{"compound": "NaLaZr2O6", "space_group": "R3", "method": "SevenNet-0+D3(BJ) (machine-learned potential)", "formation energy [eV/atom]": -3.22}
{"compound": "RuPt₂AgAu₄ intermetallic", "space_group": "R3̄m", "method": "GGA-PBEsol", "formation energy [eV/atom]": 0.22}
{"compound": "K₂CuC₂O₆", "space_group": "Fdd2", "system": "at 9 GPa", "method": "r²SCAN", "largest spin moment on one atom [μB]": 0.665}
{"compound": "C₃H₅AuClN", "space_group": "P2₁/m", "system": "at 2 GPa", "method": "r2SCAN+D3(BJ)", "volume [Å³/atom]": 10.7}
{"compound": "Sn₂Ta₂SSe₇", "space_group": "P3m1", "system": "+1.6% biaxial strain in the (0001) plane", "method": "rev-vdW-DF2", "calculated band gap [eV]": 0.00}
{"compound": "Sc6Al2O", "space_group": "Fm-3m", "method": "vdW-DF2", "lowest optical phonon at the zone centre (negative if imaginary) [cm⁻¹]": 91.38}
{"compound": "AuMgBi intermetallic", "space_group": "P3m1", "method": "OFR2", "density of states within about 0.2 eV of the Fermi level [states/eV per atom]": 0.389, "mean Fermi velocity [10⁵ m/s]": 8.433}
{"compound": "Fe₂Pt intermetallic", "space_group": "P3̄m1", "system": "at 10 GPa", "method": "HSE", "volume [Å³/atom]": 13.2}
{"compound": "barium digermanide (BaGe₂)", "space_group": "P6/mmm", "method": "r2SCAN+SOC", "density of states within about 0.2 eV of the Fermi level [states/eV per atom]": 0.478}
{"compound": "yttrium zirconium tantalum oxide (YZrTaO₆)", "space_group": "P3̄1c", "method": "SevenNet-l3i5 (machine-learned potential)", "shear modulus (Hill average) [GPa]": 69.36, "Young's modulus (Hill average) [GPa]": 179.4, "elastic constant C11 [GPa]": 292.4, "elastic constant C12 [GPa]": 138.9, "elastic constant C13 [GPa]": 95.88, "elastic constant C33 [GPa]": 151.8}
{"compound": "GeIn₄STe₆", "space_group": "P3̄m1", "system": "-2% biaxial strain in the (0001) plane", "method": "MS0", "density of states within about 0.4 eV of the Fermi level [states/eV per atom]": 0.292}
{"compound": "TiSiC₂", "space_group": "P6₃mc", "method": "SCAN", "volume [Å³/atom]": 11.7}
{"compound": "copper tin bismuth antimonide (CuSnBiSb)", "space_group": "Pm", "method": "r²SCAN", "calculated band gap [eV]": 0.00}
{"compound": "vanadium tungsten boride (VWB₂)", "space_group": "Amm2", "method": "TM", "formation energy [eV/atom]": -0.74}
{"compound": "Ag₂HgZrS₂Te₂", "space_group": "C2", "method": "PET-MAD-S 1.6 (machine-learned potential)", "volume [Å³/atom]": 28.9}
{"compound": "Y₃Co₇Pt₂ intermetallic", "space_group": "R3̄m", "method": "r²SCAN", "volume [Å³/atom]": 15.5}
{"compound": "full-Heusler CrCo₂Ge", "system": "-4.5% biaxial strain in the (110) plane, other dimensions held", "method": "PBEsol+DMFT", "largest lasting moment of a d shell in the paramagnet [μB]": 2.339, "largest instantaneous moment of a d shell [μB]": 2.856}
{"compound": "Sc₂CoRh₃Sn₂ intermetallic", "space_group": "Fmmm", "system": "+1.5% uniaxial strain along [100]", "method": "r²SCAN", "lattice constant a [Å]": 7.098, "lattice constant b [Å]": 8.465, "lattice constant c [Å]": 8.608, "density [g/cm³]": 8.924, "mean distance to the nearest neighbour [Å]": 2.762, "shortest distance from Rh to its first shell of neighbours [Å]": 2.762}
{"compound": "YSc₃Sb₃Te", "space_group": "Immm", "system": "Immm order with 50% unlike pairs", "method": "PET-OMat-S (machine-learned potential)", "volume [Å³/atom]": 26.8}
{"compound": "Ag₅Pd₅Sn₂ intermetallic", "space_group": "Pmmm", "system": "Pmmm order with 33% unlike pairs", "method": "r²SCAN", "volume [Å³/atom]": 17.0}
{"compound": "Sn₂SiGeO₈", "space_group": "Pmma", "method": "HSE", "calculated band gap [eV]": 3.58}
{"compound": "CsZnP", "space_group": "P-6m2", "method": "r²SCAN", "volume [Å³/atom]": 28.2}
{"compound": "As₂Sb₂Se₃Te₃", "space_group": "P2/m", "method": "HSE06+D3(BJ)", "remark": "doubtful", "electron effective mass [m_e]": 0.12}
{"compound": "TiTa₂Mo intermetallic", "space_group": "Fm3̄m", "method": "GGA-PBEsol", "formation energy [eV/atom]": -0.05}
{"compound": "Rh₅Fe intermetallic", "space_group": "P4/mmm", "method": "SevenNet-0 (machine-learned potential)", "bulk modulus [GPa]": 180}
{"compound": "W₂Ru₅Ni intermetallic", "space_group": "Amm2", "method": "HSEsol", "density of states within about 0.2 eV of the Fermi level [states/eV per atom]": 0.424}
{"compound": "ZnCdSbN3", "space_group": "Cm", "method": "r²SCAN", "median energy of the optical transitions [eV]": 4.486}
{"compound": "copper cadmium gallium sulfide (CuCdGaS₃)", "space_group": "Cm", "system": "P1 order with 57% unlike pairs", "method": "GGA-PBEsol", "calculated band gap [eV]": 0.32}
{"compound": "MnRhAu intermetallic", "space_group": "P4/nmm", "method": "LDA (VWN)", "magnetic moment [μB/atom]": 1.18}
{"compound": "UIn₃ intermetallic", "space_group": "Pm3̄m", "method": "rVV10", "remark": "not the ground state", "magnetic moment [μB/atom]": 0.67}
{"compound": "calcium titanium chloride (CaTiCl₆)", "space_group": "R3̄", "method": "HSE", "calculated band gap [eV]": 3.37}
{"compound": "vanadium palladium silicide (VPd₅Si)", "space_group": "P4/mmm", "system": "on the lattice of TiPd5Si", "method": "GGA-PBEsol", "density of states within about 0.2 eV of the Fermi level [states/eV per atom]": 0.671, "spin polarisation near the Fermi level [%]": 84.43, "shear modulus (Hill average) [GPa]": 78.66, "Young's modulus (Hill average) [GPa]": 207.0, "elastic constant C11 [GPa]": 270.6, "elastic constant C12 [GPa]": 153.5}